{"formula": "GaN", "case": "Sc_Ga-N_i complex, M_tot = 2 μ_B at q = +1, M_tot = 1 μ_B at q = 0", "xc": "HISS", "remark": "such barriers missed their lab check, and real ones can be far lower", "electron capture barrier from Marcus theory (initial charge state +1) [eV]": 0.21, "classical h⁺ capture barrier (CCD curve crossing, q_initial = 0) [eV]": 0.14, "Marcus barrier for hole capture in charge state 0 [eV]": 0.04}